Task: estimate the r2SCAN meta-GGA result for LaY2RhAl3Si2 (space group #38).
Answer: interband imaginary permittivity ε″ at 0.5 eV 15, interband imaginary permittivity ε″ at 0.75 eV 13, interband imaginary permittivity ε″ at 1 eV 19, interband imaginary permittivity ε″ at 1.25 eV 20, interband imaginary permittivity ε″ at 1.5 eV 22 and interband imaginary permittivity ε″ at 2 eV 21

Task: estimate the r2SCAN meta-GGA result for Nb3Al2 (space group P4/mbm).
Answer: interband imaginary permittivity ε″ at 0.5 eV 56, interband imaginary permittivity ε″ at 0.75 eV 38, interband imaginary permittivity ε″ at 1 eV 31, interband imaginary permittivity ε″ at 1.25 eV 26, interband imaginary permittivity ε″ at 1.5 eV 24 and interband imaginary permittivity ε″ at 2 eV 20